Compound & Symmetry & System & Functional & Remark & Result \\
\hline
reaction Ru(acac)2(CO)* → Ru(acac)2* + CO* on Ru(0001) & - & acac: acetylacetonate & rev-vdW-DF2 & - & length of the breaking Ru-C bond in the transition state 3.16 Å; abs(ν$_{imag}$) at the TS, rigid slab 104 cm^-1; net charge on the adsorbate at the saddle point (Bader partitioning) -1.20 e; ZPE difference between transition state and initial state -0.01 eV \\
SiHCH$_3$* → CH$_3$* + SiH* on Si-terminated Mo$_3$Si(110) & - & - & harmonic transition-state theory on rev-vdW-DF2 & this method missed its lab check on barriers & lg(k$_{fwd}$/s⁻¹) at 200 °C 0.8; lg(k$_{fwd}$/s⁻¹) at 300 °C 2.8; lg(k$_{fwd}$/s⁻¹) at 400 °C 4.2; log10 k$_b$ (s⁻¹ per site, unit coverages) at 300 °C 5.2 \\
shorted metal-ferroelectric-metal structure of Pca2_1 Hf$_{0.5}$Zr$_{0.5}$O$_2$(001) with W(110) as top and bottom electrodes & - & 8 cation planes thick, ordered alloy, bcc W strained to fit the film, abrupt single-domain model, polarization counted from cubic fluorite, with W in place of all the outermost cations and 1 O added for each outermost cation at its top interface, at the top electrode & PBEsol on r²SCAN+rVV10 geometries & the same calculation in r2SCAN+rVV10 missed its lab check; includes any change in the interface's bonding & n-type SBH difference between polarization states (away from minus toward the electrode) 0.83 eV \\
TiN & No. 225 & vacancy-mediated migration of Ru, on the N sublattice, in a pair with one N vacancy & PBEsol on r²SCAN geometries & not checked against measurements; activation energies built on it missed their lab check & E$_m$ (3D) 2.72 eV; highest transition-state energy among the impurity hops, referenced to the ground-state impurity–vacancy complex 0.52 eV \\
tetragonal (P42/nmc) ZrO2 with Ca on 3.12% of the cation sites and compensating vacancies on 1.56% of the O sites & - & clamped to the polar phase's (111) plane at 0% biaxial strain, in its own lowest orientation, one quasi-random Zr31CaO63 cell & LDA & not checked against measurements & calculated energy band gap (counting any defect levels) 3.85 eV \\
zinc-blende AlAs & - & C incorporated on the Al sublattice ($\mathrm{C_{Al}}$), charge 0, 1 unpaired e⁻, defect conc. 1E20/cm³ & PBEsol (partly with r²SCAN force constants) + T-matrix and Boltzmann transport & the same calculation in r2SCAN missed its lab check; leaves out scattering by the defect's spin or reorientation; the change in the bonds probably reaches beyond the atoms calculated; from a small supercell, whose images affect the defect strongly & average defect scattering rate of 0.5 THz phonons from the force-constant difference alone 0.011 ns⁻¹; average defect scattering rate of 1 THz phonons from the force-constant difference alone 0.20 ns⁻¹; average defect scattering rate of 1.5 THz phonons from the force-constant difference alone 1.5 ns⁻¹; average defect scattering rate of 2 THz phonons from the force-constant difference alone 9.5 ns⁻¹; average defect scattering rate of 3 THz phonons from the force-constant difference alone 61 ns⁻¹; average defect scattering rate of 4 THz phonons from the force-constant difference alone 49 ns⁻¹ \\
gaseous RuH4 & - & name: ruthenium tetrahydride & ωB97X-D3(BJ) & - & energy of zero-point vibrations 0.793 eV; lowest harmonic vibrational frequency 566 cm^-1; max. harmonic vib. freq. 2420 cm^-1 \\
Si(OEt)4 adsorbed on bare InP(110) & - & coverage 0.68 per nm², intact & r²SCAN+rVV10 & this method missed its lab check & adsorption energy (negative if bound) -1.47 eV \\
monoclinic HfO2 & P21/c & interstitial H next to interstitial H, net spin 1 μB at charge -1 and 0 μB at charge -2, in a metastable form at charge -2 & HISS & one charge is never the lowest (negative U); the pair isn't bound at some charges; one vibration describes it poorly; such barriers missed their lab check, and real ones can be far lower & ΔE$_b$ for electron capture, q = -1 (classical, from potential energy curves along the configuration coordinate) 0.05 eV; Marcus barrier for electron capture in charge state -1 0.02 eV \\
non-crystalline SiO$_2$ with 4.1 surface OH groups per square nanometer & - & MoO2Cl2 adsorbed on a full inhibitor layer of 2,2,6,6-tetramethyl-3,5-heptanedione (enol) (bound by Hthd + OH* → C11H19O2* + H2O; 1.4 per nm²), less one molecule per cell,, 1.45 nm² supercell & ωB97M-V//r²SCAN+rVV10 & not checked against measurements; one patch of a glass that a learned potential made; the slab has a lower form & molecular adsorption energy, E(surface + molecule) − E(surface) − E(molecule) -0.98 eV \\
H at an O vacancy site in amorphous Ga Zn oxide with Ga and Zn in the atomic ratio 2:1 & - & - & r2SCAN & a learned potential made the glass; not checked against measurements & standard deviation over vacancy sites of the energy change per H on trapping H from H$_2$ gas, charge 0 for the empty and +1 for the filled vacancy, Fermi level at the conduction band minimum (CBM) 0.36 eV; standard deviation over vacancy sites of the energy change per H on trapping H from H$_2$ gas, charge +2 for the empty and +1 for the filled vacancy, Fermi level at the conduction band minimum (CBM) 0.49 eV \\
near-interface oxygen vacancy in a-HfO$_2$/a-In$_3$GaZn$_2$O$_8$ & - & site in the amorphous HfO$_2$ film, 3.4 Å off interface 1, CN = 3 (Hf) & HISS & one site in one model; shallow levels aren't counted; the defect moves or rebonds away from this site; a lower structure may be missing & charge state stable throughout the band gap of amorphous In$_3$GaZn$_2$O$_8$ 2 e \\